With PBEsol on r2SCAN+rVV10 geometries, we obtain for the 10-cation-layer free-standing (11-20) slab of hexagonal wurtzite ZnO (P63mc) (3 H2O adsorbed on each surface per 29 Å² cell) (remark: not checked against measurements) an energy relative to the bulk wurtzite (P63mc) phase and free H2O at 0 K of -119.7 meV per cation.

Calculations on the 10-cation-layer free-standing (11-20) slab of hexagonal wurtzite AlN (P63mc) (1 H2O adsorbed on each surface per 27 Å² cell) with r2SCAN on r2SCAN+rVV10 geometries (remark: not checked against measurements) yield an energy relative to the bulk wurtzite (P63mc) phase and free H2O at 0 K of 128.2 meV per cation.

With r2SCAN on r2SCAN+rVV10 geometries, we obtain for the 6-cation-layer free-standing (10-10) slab of hexagonal wurtzite GaN (P63mc) ((2×1) surface cell of 33 Å², 5 H2O adsorbed per side) (remark: not checked against measurements) an energy relative to the bulk wurtzite (P63mc) phase and free H2O at 0 K of -261.7 meV per cation.